Calculated properties

TM run on WNi7 [Fm-3m] finished: calculated E_gap = 0.00 eV
WC run on trigonal Cu7Ag2 [P-31m], +3% shear, axes [0001] and [1-100] finished: calculated E_gap = 0.00 eV
HSE06 run on tetragonal MnNi3Pt [I4mm] (remark: not the ground state) finished: calculated E_gap = 0.00 eV
GAM run on monoclinic VMoB2 [Cm] finished: calculated E_gap = 0.00 eV
r²SCAN+SOC run on orthorhombic AgRu2Al3In [Amm2], biaxially strained by +3.6% in the (001) plane finished: calculated E_gap = 0.00 eV
BEEF-vdW run on orthorhombic Zr2NbRh2 [Immm] finished: calculated E_gap = 0.00 eV
AM05 run on trigonal InScN2 [P-3m1], P-3m1-type order, 25% pairs of dissimilar atoms finished: calculated E_gap = 0.79 eV
r²SCAN run on cubic Ru2NiAl [Fm-3m], biaxially strained by -0.5% in the (001) plane finished: calculated E_gap = 0.00 eV
DD-RSH-CAM run on monoclinic Mg2ZnGeO4 [C2/m] finished: calculated E_gap = 3.66 eV
PBE0 run on tetragonal BaSrCl4 [P4/mmm], biaxially strained by +1.6% in the (110) plane finished: calculated E_gap = 6.97 eV
HSE06 run on Cs2Zn2SbP [P-6m2], P-6m2 order with 0% unlike pairs finished: calculated E_gap = 0.41 eV
HSE06+D3 run on Sr2CaBr6 [C2/m], +1.5% uniaxial strain along [001] finished: calculated E_gap = 5.47 eV
r²SCAN run on trigonal AgSnGaF6 [P3], biaxially strained by +1.5% in the (0001) plane finished: calculated E_gap = 4.14 eV
r²SCAN run on tetragonal InGaAlTe4 [I-4] finished: calculated E_gap = 0.00 eV
N12 run on Ni2VPO7 [Cm], spins parallel (remark: doubtful: the cell isn't fully relaxed) finished: calculated E_gap = 0.71 eV
r²SCAN+rVV10 run on tetragonal Au3Ni5 [I-4m2], ferromagnetic configuration finished: calculated E_gap = 0.00 eV